optB88-vdW run on WSe2 in P63mc finished: energy difference ΔE with respect to the trigonal prismatic 2H phase = 3.82 meV per atom